DFT results

compound  space group  measured  theory  remark  result
6H-CSi  No. 186  band gap = 3.0 eV (6H, 298 K)  GW (G0W0 from PBE)  -  calculated energy band gap 2.9 eV
Pt$_4$S$_7$Te  No. 160  -  MACE-MPA-0 (machine-learned potential)  without LO-TO splitting  highest optical phonon frequency at Γ 329 1/cm